Calculations on Sn-site Al (AlSn) in Cd3SnSe4 (I-42m) (sublattice concentration 1/4) with HSE06 hybrid DFT yield a computed widest DOS gap near the Fermi level E_F of 0.864 eV and a computed energy gap between occupied and unoccupied states of 0.000 eV.
With BLYP, we obtain for LaAs2 (P21/c) a computed smallest direct gap of 0.822 eV.
Calculations on the (001) surface plane of scheelite GdVO4 (8.5 Å thick film) with HSE06 hybrid DFT yield a largest local spin magnetic moment μ_spin of 6.846 μ_B.
With r2SCAN-L, we obtain for Cr6GaGe (Pm-3) a near-Fermi-level density of states (DOS, window half-width ≈ 0.4 eV) of 0.743 states/eV per atom.
With M05, we obtain for Ba4NaAgLi2Te4F4 (I-42m) a computed band gap of 4.39 eV.
Calculations on a neutral Ga vacancy defect (VGa) (8-fold site) in Hf3Cu6Ga5 (C2/m) (supercell size: 28 atoms, reference: pure elements) with HSE06 hybrid DFT (remark: doubtful: it includes the strain energy of another functional's geometry) yield a defect formation energy of 2.30 eV.
Calculations on a neutral Ta vacancy in TaRu5 (C2/c) (36-atom cell, Ru-rich) with r2SCAN meta-GGA yield a defect formation energy of 3.00 eV.
Calculations on the (10-10) surface plane of YScPt (P-62m) (12.2 Å thick film) with DFT (PBEsol) yield an E_vac − E_F of 2.95 eV.
With DFT-LDA, we obtain for Sc5N4 (R-3m) (remark: doubtful: it includes the strain energy of another functional's geometry) a ΔH_f of -2.08 eV/atom.
Calculations on Hf5SSe8Te (Cm) with PET-MAD-S 1.6+D3(BJ) (machine-learned potential) yield an atomic volume of 25.4 Å³ per atom.
With r2SCAN meta-GGA, we obtain for a 2D sheet of Hf2Ti2VSe10 a near-Fermi-level density of states (DOS, window half-width ≈ 0.4 eV) of 0.257 states/eV per atom, a spin polarization near E_F of 55.96 % and a largest local spin magnetic moment μ_spin of 1.392 μ_B.
With DFT-LDA, we obtain for a 2D sheet of HfZrPtSe6 (Cm) (2 ML) a conduction band minimum below the vacuum level of 5.04 eV.